| Compound | Space group | Functional | Remark | Formation energy [eV/atom] |
|---|---|---|---|---|
| SnWS2Se2 | #8 | rVV10 | - | -0.39 |
| MgSnS3 | #1 | PBEsol | doubtful: it relaxed to a cell whose proportions differ from the given one's by over 8% | -0.72 |
| Rb2K2Co3O6 | C2/m | PBE+U | - | -1.50 |
| BiAlO3 | #167 | PBE+D3(BJ) | doubtful: it includes the strain energy of another functional's geometry | -2.19 |